Formula, Case, Theory, Remark, Mean energy of reaction for building up this coverage from zero [eV]
"GaN(101̄0) with OH singly capping each uppermost Ga and H singly capping each uppermost N, 2.0 OH per nm² of which are substituted by Br", "reaction OH(surface) + 1/2 Br2(g) → Br(surface) + 1/2 O2(g) + 1/2 H2(g), cell area 0.99 nm²", HSE06//r2SCAN+rVV10, not checked against measurements, 1.46